Simulation summary

Compound; Case; Method; Remark; Result
TeZn; interstitial Cr atom; DD-RSH-CAM; "a lower state may be missing; the guest may have taken a host atom's site; this method missed its lab check on levels"; "zero phonon line (hole capture at charge 0) 2.30 eV; relaxation energy (hole capture at charge 0) 1.20 eV; emission peak if radiative (hole capture at charge 0) 1.09 eV; emission width at 300 K (hole capture at charge 0) 0.59 eV"
Al on Ru's site in a stack of amorphous HfO2 between Ru(0001) electrodes; electrode surface layer at interface 1, local coordination 1×Hf + 9×Ru, areal concentration 10.5×10¹³ cm⁻²; DFT (PBEsol); one site in one model; Bader charge of the Al atom 1.35 e
Ni(NH3)(OH)(H2O)4⁺ (aq); octahedrally coordinated, triplet spin state; ωB97M-V/SMD//B3LYP-D4 with no outer waters; -; "intrinsic atomic orbital charge on Ni 1.37 e; intrinsic atomic orbital charge on the ammonia ligand 0.13 e; mean intrinsic atomic orbital charge per water ligand 0.08 e; intrinsic atomic orbital charge on the hydroxide ligand -0.80 e; intrinsic atomic orbital charge on the most positive H 0.429 e; spin population on Ni 1.77"
gas-phase dissociative electron attachment e⁻ + Si(iPr)Cl3 → SiCl3 + iPr⁻; -; B2GP-PLYP-D3(BJ)//ωB97X-D3(BJ); not checked against measurements; thermochemical threshold energy at 0 K 4.03 eV
non-crystalline In-Zn oxide of metal composition In:Zn = 2:1; "In atom (bonded to 6 O; 3.87 Å from the defect) at an O vacancy holding one H (charge -1; as H on metal; the missing O was bonded to 3 In and 1 Zn; nearest metals Zn at 1.8 Å, In at 1.8 Å, In at 2.2 Å, Zn at 2.9 Å and In at 3.2 Å)"; HSE06 on r2SCAN geometries; "such values missed their lab check, which had only other elements; a learned potential made the glass; it may ionize in a larger cell; metals trap two of the electrons, and in HSE06 such forms are almost never as stable as charge +1"; quadrupole coupling C_Q of ¹¹⁵In 241 MHz
isolated P⁰–Te⁰ atom pair; lowest electronic state found, head-on collision, vs. center-of-mass energy; scalar-relativistic r2SCAN; not checked against measurements; "distance of closest approach (at 1 eV) 1.798 Å; distance of closest approach (at 3 eV) 1.730 Å; distance of closest approach (at 10 eV) 1.584 Å; distance of closest approach (at 30 eV) 1.373 Å; distance of closest approach (at 100 eV) 1.075 Å; distance of closest approach (at 300 eV) 0.812 Å"
amorphous indium gallium zinc oxide with an atomic ratio of In:Ga:Zn = 5:1:3; "Ga atom (with a share of the trapped electrons; neighbours O at 1.84, 1.91 and 1.92 Å; nearest metal In at 2.84 Å; 1.83 Å from the defect) at an O vacancy (charge 0; the missing O was bonded to 2 In, 1 Ga and 1 Zn; nearest metals Ga at 1.8 Å, In at 2.1 Å, In at 2.1 Å, Zn at 2.5 Å and Ga at 3.5 Å)"; LAK on r2SCAN geometries; "such values missed their lab check; a learned potential made the glass"; "quadrupole coupling C_Q of ⁷¹Ga -17.6 MHz; field-gradient asymmetry η 0.59"
zircon-type O4SiZr; Zr-site Sb; DD-RSH-CAM; this method missed its lab check; "transition level above valence band (+1/-1) 4.03 eV; transition level below conduction band (+1/-1) 3.94 eV"
organosilicate glass (SiCOH) with one methyl group to each Si (modelled as Si22C22O33H66); one Ar atom, at one cell's lowest site, centred 2.87 Å from the nearest atom of the undisturbed glass, closest contact Ar to H 2.94 Å, at rest; r2SCAN+rVV10; the glass is a bond-switching model; "Bader charge of Ar -0.01 e; largest displacement of an atom of the glass 0.11 Å; strain energy of the glass 0.00 eV"
freestanding Hf0.5Zr0.5O2 membrane with (111) faces and 5 cation layers, derived from the polar oIII polymorph (Pca2_1); polarization along the c axis, alternating Hf/Zr layers, coverage of 3 H2O per 45 Å² on each surface; r2SCAN on r2SCAN+rVV10 geometries; "the same calculation in r2SCAN+rVV10 missed its lab check; includes the effect of the field from its faces' net charge"; energy change from the bare film (per H2O taken up, negative if favorable) -1.289 eV
amorphous SiO2 surface with an OH density of 4.1 nm⁻²; "reaction [C2F3O2]* + HfCl4 → Cl* + [C2F3O2]HfCl3 at a full inhibitor layer of CF3COOH (bound by CF3COOH + OH* → C2O2F3* + H2O; 3.4 per nm²), less one molecule per cell,, 1.45 nm² supercell, gas pressure 10 Pa"; transition-state theory on rev-vdW-DF2//r2SCAN+rVV10; "not checked against measurements; one patch of a glass that a learned potential made; the slab has a lower form; with estimated vibrations"; log10 of the rate constant of the reaction from the adsorbed state in s⁻¹ (250 °C) 1.7
the aqueous oxidation of the Si-H bond of Si(SiH3)(OH)2-H (a cluster model of silicon) by HO2⁻; 3 further explicit waters, etchant at 1 mol/L, multistep oxidation; DLPNO-CCSD(T)/CBS//B3LYP-D4 plus ωB97M-V/SMD solvation; "this method missed its lab check; the change with temperature is unreliable"; log10 of the Eyring rate per bond in s⁻¹ (80 °C, 1 mol/L of etchant) 5.3
LiNbO3-type LiO3Ta; interstitial Ti atom; r2SCAN with HSE06 band edges; "a lower state may be missing; the guest may have taken a host atom's site; a further charge may be stable"; "highest stable charge 4 e; lowest stable charge 0.00 e"
N on O's site in amorphous In-Ga-Zn oxide (In:Ga:Zn = 2:1:2); at an O site originally bonded to Ga at 1.80 Å, Zn at 1.96 Å, In at 2.10 Å; r2SCAN meta-GGA; "a learned potential made the glass; not checked against measurements, and a related check on crystals missed; a single hole may be bound too weakly; one site in one model"; effective correlation energy U 0.88 eV
Zn,O-codoped wurtzite Al0.75Sc0.25N with 8.33% of the cation sites occupied by Zn and 8.33% of the anion sites by O; zero stress, one Al32Sc12Zn4N44O4 special quasirandom structure (SQS), single-domain; DFT (PBEsol); the same calculation in r2SCAN+rVV10 missed its lab check; "piezoelectric constant d33 20.3 pm/V; piezoelectric constant d31 -7.5 pm/V; piezoelectric constant d15 -3.2 pm/V; piezoelectric constant d33,f of a clamped film (along c) 11.56 pm/V"
δ-Al3Ni2; (10-11) single crystal, in-plane transport perpendicular to [-12-10], fully diffuse surface scattering (p = 0); r2SCAN + a Boltzmann size-effect model; "not checked against measurements; its bulk resistivity comes from a calculation that missed its lab check"; "square-wire resistivity at 295 K (5 nm wide) 48.0 μΩ cm; square-wire resistivity at 295 K (10 nm wide) 26.8 μΩ cm; square-wire resistivity at 295 K (20 nm wide) 16.1 μΩ cm"